Computed values

Compound	Case	Functional	Remark	Initial-state O 1s binding energy relative to the average for oxygen in the defect-free film [eV]	Defect-induced initial-state shift in the O 1s binding energy of the same atom [eV]
InGaZnO4 in a low-density amorphous state at 5.24 g/cm³	O atom (bonded to 2 In, 1 Ga and 1 Zn; to 2 In and 1 Ga without the defect; 3.99 Å from the defect) at interstitial H (charge +1; as a hydroxyl; nearest metals Zn at 2.4 Å, In at 2.5 Å, In at 2.7 Å, In at 2.7 Å and Zn at 3.6 Å)	DFT-r2SCAN	not checked against measurements; a learned potential made the glass; without the cell's charged background, about 0.2 eV higher per unit of positive charge; with the core hole its sign may differ	0.34	0.64